Compound, Case, Theory, Remark, Result
clean Si(001)-2×1 terminated by a monolayer of Ge, "reaction Sb (second layer) + Ge (top layer) → Sb (top layer) + Ge (second layer) (direct exchange between the top two layers; the two bonded atoms swap places directly, with no adatom or vacancy to help), 2.36 nm² supercell", transition-state theory on r²SCAN+rVV10, not checked against measurements, log10(k/s⁻¹) at 400 °C 5.0; log10(k/s⁻¹) at 600 °C 6.9; log10(k/s⁻¹) at 800 °C 8.2; log10(k/s⁻¹) at 1000 °C 9.0
"Si(100)-(2×1), with one H on each dimer atom", "reaction Si-H* + ZrCl4 → Si-ZrCl3* + HCl (ligand exchange on a hydrogen-ended surface), 1.18 nm² cell", transition-state theory on HSE06-D3(BJ)//r²SCAN+rVV10, not checked against measurements; the products lie above the transition state, "base-10 logarithm of the rate constant (s⁻¹) at 300 °C, with the adsorbed state as the initial state -0.3; base-10 logarithm of the rate constant (s⁻¹) at 400 °C, with the adsorbed state as the initial state 1.8"
unpassivated GaN(10-10) surface, "etch step *NH2 + *NH → *N + NH3(g) (NH3 forming from NH2 and a neighbouring NH; once the site has reacted with 3 HF), cell area 0.99 nm²", transition-state theory on HSE06-D3(BJ)//r²SCAN+rVV10, not checked against measurements; the initial surface may have a lower form; the products lie above the transition state, log10 of the barrier-crossing rate constant in s⁻¹ at 25 °C -39.2; log10 of the barrier-crossing rate constant in s⁻¹ at 250 °C -16.4; log10 of the barrier-crossing rate constant in s⁻¹ at 600 °C -4.2
"H-covered Si0.25Ge0.75(001)-2×1, strained to the lattice of Si (−3.0%)", "reaction H* + H* → H2(g) (recombinative desorption) at the two atoms of one dimer (Si-H and Si-H), 2.36 nm² cell", transition-state theory on HSE06-D3(BJ)//r²SCAN+rVV10, r2SCAN+rVV10 missed its lab check on barriers; one random arrangement of the alloy, log10(k/s⁻¹) at 300 °C -9.1; log10(k/s⁻¹) at 400 °C -5.7; log10(k/s⁻¹) at 500 °C -3.2
"SiO2 (amorphous, Si-CH3 coverage 4.1 nm⁻²)", "etch step (*O)2Si(CH3)2 + HF(g) + NH3(g) → (*O)2SiF(CH3) + CH4(g) + NH3(g) (HF replacing CH3, with NH3 as the proton's relay), at the silicon atom that originally has 1.64 and 1.65 Å Si-O bonds and 1.84 and 1.85 Å Si-C bonds, losing the 1.84 Å bond, 1.45 nm² per cell", transition-state theory on HSE06-D3(BJ)//r²SCAN+rVV10 with a CCSD(T) cluster correction, r2SCAN+rVV10 missed its lab check on barriers; a higher saddle may lie on the way; may include the release of crowding strain; one patch of a glass that a learned potential made; one site of one small amorphous model, "log10 of the forward rate constant (s⁻¹) at 25 °C, starting from the adsorbed reactant -15.7; log10 of the forward rate constant (s⁻¹) at 250 °C, starting from the adsorbed reactant -4.3; log10 of the forward rate constant (s⁻¹) at 600 °C, starting from the adsorbed reactant 1.8"
otherwise H-passivated Si(001)-2×1 surface, "reaction SiH4(g) → SiH3* + H* (dissociative adsorption; SiH3 goes to the Ge atom and H to the Si atom) at the two atoms of one dimer (bare Si and bare Ge), 2.36 nm² supercell", transition-state theory on r²SCAN+rVV10, this method missed its lab check on barriers, "base-10 logarithm of the rate constant (s⁻¹) at 800 °C, with the adsorbed state as the initial state 10.9"
Nb(110) with 7.3 F/nm² on the terrace, "etch step *NbO + *F → NbOF(g) (the Nb is an adatom, and takes F from the terrace), 1.23 nm² supercell", transition-state theory on RPBE//r²SCAN+rVV10, not checked against measurements; its electronic state is in doubt; the products lie above the transition state, log10(k/s⁻¹) for barrier crossing at 25 °C 8.3; log10(k/s⁻¹) for barrier crossing at 250 °C 10.4; log10(k/s⁻¹) for barrier crossing at 600 °C 11.5
"β-Si3N4(10-10), surface coverage 4.5 NH2 nm⁻² and 4.5 NH nm⁻²", "reaction NH2* + HCOOH → O2CH* + NH3 (surface group's replacement), 1.32 nm² supercell", transition-state theory on rev-vdW-DF2//r²SCAN+rVV10, not checked against measurements; a barrierless path may exist, "base-10 logarithm of the rate constant (s⁻¹) at 400 °C, with the adsorbed state as the initial state 4.5"
"Ge(100)-(2×1) with 0.5 ML OH and 0.5 ML H, one of each per dimer, every OH on the same side of the dimer row", "reaction O-H* + GaMe3 → O-GaMe2* + CH4 (first ligand exchange), 1.28 nm² supercell", transition-state theory on HSE06-D3(BJ)//r²SCAN+rVV10, r2SCAN+rVV10 missed its lab check on barriers, "base-10 logarithm of the rate constant (s⁻¹) at 400 °C, with the adsorbed state as the initial state 5.9"
bare anatase TiO2(101), "reaction Hf(NMe2)3* → Hf(NMe2)2* + NMe2* (further dissociation; following Hf(NMe2)4 → Hf(NMe2)3* + NMe2*; the grafted Hf is bonded to three O of the surface), 1.16 nm² cell", transition-state theory on rev-vdW-DF2//r²SCAN+rVV10, not checked against measurements, log10(k/s⁻¹) at 100 °C -18.5; log10(k/s⁻¹) at 200 °C -11.8; log10(k/s⁻¹) at 300 °C -7.5; log10(k/s⁻¹) at 400 °C -4.5
"hydroxylated (-111) surface of monoclinic ZrO2, bearing 4.5 bridging OH groups per square nanometre", "reaction O-Hf(C5H5)(NMe2)2* + H2O → O-Hf(C5H5)(NMe2)(OH)* + HNMe2 (co-reactant's ligand exchange; following O-H* + HfCp(NMe2)3 → O-Hf(C5H5)(NMe2)2* + HNMe2; the grafted Hf is bonded to two O of the surface), 1.33 nm² supercell", transition-state theory on RPBE//r²SCAN+rVV10, r2SCAN+rVV10 missed its lab check on barriers; a higher saddle may lie on the way; the barrier may be largely the molecule's release from another site, "base-10 logarithm of the rate constant (s⁻¹) at 400 °C, with the adsorbed state as the initial state 4.9"
"fluorinated α-Al2O3(0001), with 15.3 bridging F per nm²", "etch step *AlF3 + *O + HF(g) + H2O(g) → *AlF3-F + *O-H + H2O(g) (HF splitting its H-F bond over AlF3 and O, with H2O as the proton's relay), cell area 1.37 nm²", transition-state theory on r²SCAN+rVV10, not checked against measurements; a lower path may exist; a surface atom is also pulled from its site, "log10 of the forward rate constant (s⁻¹) at 25 °C, starting from the adsorbed reactant -41.2; log10 of the forward rate constant (s⁻¹) at 250 °C, starting from the adsorbed reactant -19.1; log10 of the forward rate constant (s⁻¹) at 600 °C, starting from the adsorbed reactant -7.5"
H-capped Si0.75Ge0.25(001)-2×1, "reaction H* + H* → H2(g) (recombinative desorption) at neighbouring atoms of two dimers in one row (Si-H and Si-H), 2.41 nm² supercell", transition-state theory on HSE06-D3(BJ)//r²SCAN+rVV10, r2SCAN+rVV10 missed its lab check on barriers; one random arrangement of the alloy, log10(k/s⁻¹) at 400 °C -3.0; log10(k/s⁻¹) at 600 °C 1.0; log10(k/s⁻¹) at 800 °C 3.5; log10(k/s⁻¹) at 1000 °C 5.2
otherwise clean Si(001)-2×1 with one C atom in the nearest like top site not bonded to the site, "reaction SiH2Cl* → SiHCl* + H* (decomposition of an adsorbed fragment; the group's H moves to a surface Si atom that is three or more bonds from its site, and its Si atom bonds to a surface C atom that is two bonds from its site) at the two atoms of one dimer (Si-SiH2Cl and Si-Cl), 2.36 nm² supercell", transition-state theory on rev-vdW-DF2//r²SCAN+rVV10, r2SCAN+rVV10 missed its lab check on barriers; a lower path may exist; the reference surface relaxed to a lower form, log10(k/s⁻¹) at 400 °C 2.6; log10(k/s⁻¹) at 600 °C 4.9; log10(k/s⁻¹) at 800 °C 6.4; log10(k/s⁻¹) at 1000 °C 7.4
OH-covered amorphous HfO2 (6.7 nm⁻²), "etch step *Hf + *OH + HF(g) + H2O(g) → *Hf-F + H2O(g) + H2O(g) (HF turning OH into H2O, with H2O as the proton's relay), 1.19 nm² supercell", transition-state theory on r²SCAN+rVV10, not checked against measurements; one patch of a glass that a learned potential made; the barrier may be largely the molecule's release from another site; the products lie above the transition state, "base-10 logarithm of the forward rate constant in s⁻¹ at 25 °C, with the adsorbed state as the initial state 7.3; base-10 logarithm of the forward rate constant in s⁻¹ at 250 °C, with the adsorbed state as the initial state 9.6; base-10 logarithm of the forward rate constant in s⁻¹ at 600 °C, with the adsorbed state as the initial state 10.8"
Al(111) with 0.9 Cl/nm² on the terrace, "etch step *AlCl2 + *Cl → AlCl3(g) (the Al is an adatom, and takes Cl from the terrace), 1.10 nm² supercell", transition-state theory on rev-vdW-DF2//r²SCAN+rVV10, not checked against measurements; the products lie above the transition state, log10(k/s⁻¹) for barrier crossing at 25 °C 11.4; log10(k/s⁻¹) for barrier crossing at 250 °C 11.9; log10(k/s⁻¹) for barrier crossing at 600 °C 12.1